In experiments on UAsS (P4/nmm), the ordered moment is 1.14 μB (for U, neutron diffraction). With GGA-PBEsol, we obtain for UAsS [P4/nmm, no. 129] a N(E) within ~0.4 eV of EF of 1.599 states/eV per atom, a spin polarisation near the Fermi level of 69.03 % and a highest spin moment of any atom of 1.870 μB.

With BEEF-vdW, we obtain for Li substituting for Au in La6Ir2CoAu [R3] (1 in 4) a N(E) within ~0.4 eV of EF of 0.860 states/eV per atom.

Calculations on substitutional Ga on the Al site (Ga_Al) (next to 6 Al, 2 Pt and 6 Ru) in Ru3PtAl4 [Pmmm, no. 47] (1 in 16) with GGA-PBEsol yield a N(E) within ~0.4 eV of EF of 0.532 states/eV per atom.

With DFT-LDA, we obtain for substitutional Ti on the Hf site (Ti_Hf) (6-fold site) in Hf2TaS5Te [P3m1, no. 156] (1 in 8) (remark: doubtful) a N(E) within ~0.4 eV of EF of 0.382 states/eV per atom.

Calculations on La2PtN2 [Fmmm, no. 69] with vdW-DF3-opt1 yield a N(E) within ~0.4 eV of EF of 0.191 states/eV per atom.

Calculations on AsP5Te6 [Cm] with rVV10 (remark: doubtful: the cells may differ in a second way, such as a distortion that only some of them made, so their differences needn't come from the stated change) yield a N(E) within ~0.4 eV of EF of 0.216 states/eV per atom.

With r²SCAN, we obtain for Co substituting for Cr in CrAu6In [P4/mmm] (1 in 4) (remark: not the ground state; doubtful) a N(E) within ~0.4 eV of EF of 0.356 states/eV per atom and a spin polarisation near the Fermi level of 5.46 %.

Calculations on a neutral Se vacancy (Vac_Se) (site 1 of 3) in V2Se3 [C2/m, no. 12] (30-atom cell) with r²SCAN (remark: doubtful) yield a N(E) within ~0.4 eV of EF of 0.429 states/eV per atom, a spin polarisation near the Fermi level of -0.01 %, a total spin moment per cell of 7.884 μB and a highest spin moment of any atom of 2.011 μB.